compound; space group; functional; remark; energy difference ΔE with respect to the Cmm2 ordered configuration [meV per atom]
In2Ga2P3As; Cc; GFN1-xTB (tight binding); -; 6.420
Li3NbS2Se2; Cc; PBEsol; doubtful: a label or description may not fit the structure that was computed; 0.723
Ga3InP2Sb2; Cc; WC; doubtful: it includes the strain energy of another functional's geometry; 5.926